Calculated properties

We ran HSE06 on Ba2CdO3 (space group Immm) and found that its calculated band gap is 3.10 eV. We ran LDA on monoclinic Ag2 Au1 Co1 O4 (space group Pm, No. 6) and found that its magnetization M is 0.00 μB per atom. When tetragonal Al1 Cu2 In1 Te4 (space group I-4, No. 82) is calculated with optB88-vdW, the effective mass of electrons is 0.05 m0. We ran HSE06 on rhombohedral Ca1 O6 Sc2 Sn1 (space group R3, No. 146) and found that its calculated direct gap E_g,dir is 5.443 eV. When trigonal As1 Be1 H1 Sr1 (space group P3m1, No. 156) is calculated with HSE06, the volume is 16.2 A^3/atom. When hexagonal Ba2 Ga3 Si1 (space group P6/mmm, No. 191) (-2% biaxial strain in the (11-20) plane) is calculated with HISS, the average DOS within approximately ±0.4 eV of the Fermi level is 0.347 states/eV per atom, the E_strained − E_unstrained is 8.546 meV per atom and the ⟨σ_∥⟩ (tension positive) is -2.513 GPa. When chalcopyrite silver aluminum sulfide (space group I-42d, No. 122) is calculated with PBEsol, the highest zone-center phonon frequency of the computed cell is 435.3 cm⁻¹. We ran r2SCAN+rVV10 on monoclinic Ca1 In1 Li1 S3 (space group C2/m, No. 12) and found that its effective mass of electrons is 0.92 m0.